Simulation summary

- zirconium titanium cobalt silicide Zr2TiCo2Si3 [Cmc21]: r2SCAN+rVV10 (remark: doubtful: it includes the strain energy of another functional's geometry) excess enthalpy over a mechanical mixture of Cmcm Zr3Co2Si3 and Cmcm Ti3Co2Si3 14.29 meV atom⁻¹